Computed values

| formula | symmetry | functional | result |
|---|---|---|---|
| Sr3LaWN5 | P2_1/c, monoclinic | r²SCAN | mass density 5.98 g/cm3; E_hull (compound itself excluded from the hull) 44 meV atom⁻¹ |
| ZnInHfN3 | P3m1, trigonal | r²SCAN | mass density 8.43 g/cm3; E_hull (compound itself excluded from the hull) 54 meV atom⁻¹; crystal binding energy relative to isolated atoms 4.86 eV per atom; density of states at the Fermi level 0.01 per eV per atom |